DFT results

According to r²SCAN, a rhombohedral NiMn$_{3}$Hf$_{2}$(21$\bar{3}$1) slab (space group R$\bar{3}$m, no. 166) has a surface energy of 2.26 J/m2.
According to r²SCAN, the (331) surface of Ru16SnSi15 (space group Fm-3m) has a surface energy of 1.80 J/m2.
At the PBEsol level, a Fe3C-type Pt$_{3}$Si(011) slab shows a surface energy of 1.66 J/m2.
According to r2SCAN+rVV10, a monoclinic Sb$_{4}$TeO$_{16}$P$_{3}$(001) slab (space group Cm, no. 8) has a surface energy of 0.25 J/m2.
According to r²SCAN, a monoclinic IrLa$_{2}$Ge$_{2}$(20$\bar{1}$) slab (space group C2/m, no. 12) has a surface energy of 0.70 J/m2.
At the r²SCAN level, an orthorhombic HgCsSbSe$_{3}$(131) slab (space group Cmc2$_{1}$, no. 36) (remark: perhaps lowered by a distortion) shows a surface energy of 0.17 J/m2.
At the r²SCAN level, an orthorhombic Y$_{5}$Si$_{6}$(111) slab (space group Cmmm, no. 65) shows a surface energy of 1.11 J/m2.
According to r2SCAN+rVV10, the (116) surface of NaIn2PSe2 (space group I-4m2) has a surface energy of 0.58 J/m2.
According to r²SCAN, a rhombohedral RhSmSr$_{3}$O$_{6}$(11$\bar{2}$0) slab (space group R$\bar{3}$c, no. 167) has a surface energy of 0.95 J/m2.
According to r²SCAN, a monoclinic InMgF$_{5}$(010) slab (space group C2/c, no. 15) has a surface energy of 0.48 J/m2.
According to r²SCAN, a monoclinic Mo$_{5}$Nb$_{5}$Si$_{6}$(31$\bar{1}$) slab (space group Cm, no. 8) has a surface energy of 2.36 J/m2.
According to r²SCAN, a delafossite AlAuO$_{2}$(01$\bar{1}$5) slab (space group R$\bar{3}$m, no. 166) has a surface energy of 1.30 J/m2.
According to r²SCAN, an orthorhombic NiLaSi$_{2}$(110) slab (space group Cmcm, no. 63) (nonmagnetic calculation) has a surface energy of 1.35 J/m2.
According to r²SCAN, the (210) surface of CdIn2GeN4 (space group Pmn21) has a surface energy of 1.53 J/m2.
At the r²SCAN level, the (110) surface of CeHfNi2 (space group Amm2) (no spin) shows a surface energy of 1.38 J/m2.
According to r²SCAN, a tetragonal Ni$_{7}$TaP$_{2}$(118) slab (space group I4/mmm, no. 139) (nonmagnetic calculation) has a surface energy of 1.69 J/m2.
At the r2SCAN+U level, an orthorhombic MoCa$_{2}$O$_{4}$(010) slab (space group Pbca, no. 61) shows a surface energy of 1.09 J/m2.
According to r2SCAN+rVV10, the (100) surface of CdSbP (space group Pna21) has a surface energy of 0.54 J/m2.
According to r²SCAN, a tetragonal IrThSi$_{3}$(110) slab (space group I4mm, no. 107) has a surface energy of 1.46 J/m2.
According to r2SCAN+rVV10, an orthorhombic Ba$_{2}$AsS$_{3}$I(010) slab (space group Pnma, no. 62) has a surface energy of 0.44 J/m2.
At the r²SCAN level, a monoclinic ordered Hf$_{1.5}$Zr$_{0.5}$N(102) slab (space group Pm, no. 6) shows a surface energy of 2.02 J/m2.
At the r2SCAN+rVV10 level, a rhombohedral Pd$_{20}$Sb$_{7}$(10$\bar{1}$0) slab (space group R$\bar{3}$, no. 148) shows a surface energy of 1.55 J/m2.
At the r²SCAN level, a monoclinic Sc$_{6}$Se$_{2}$S$_{3}$(10$\bar{1}$) slab (space group C2/m, no. 12) shows a surface energy of 0.62 J/m2.
According to r²SCAN, a tetragonal Zn$_{4}$Ir$_{2}$Pr(211) slab (space group P4$_{2}$/mnm, no. 136) has a surface energy of 1.29 J/m2.